Calculated properties

Within TASK, palmierite-type Ba3Nb2O8 (space group R-3m) is found to have a calculated widest gap near the Fermi level of 6.129 eV and a calculated gap between filled and empty levels of 6.129 eV.
The point defect Be_Mg in α-Mg3N2 (1/24 substitution) was studied in PBEsol, where its substitution energy equals 0.51 eV.